Task: estimate the r2SCAN+rVV10 result for Sc-doped polar orthorhombic HfO₂ (Pca2₁) with Sc on 6.25% of cation sites and charge-compensating vacancies on 1.56% of O sites (film constrained in plane to the (001) net of the polar phase, biaxially strained by +2%, own lowest-energy orientation, alloy modeled by one Hf₃₀Sc₂O₆₃ SQS).
Answer: CN_eff(Sc) 6.1, mean interatomic distance from Sc to its bonded neighbors 2.145 angstrom, CN_eff(Hf) 6.6, mean interatomic distance from Hf to its bonded neighbors 2.136 angstrom, CN_eff(O) 3.4 and mean interatomic distance from O to its bonded neighbors 2.136 angstrom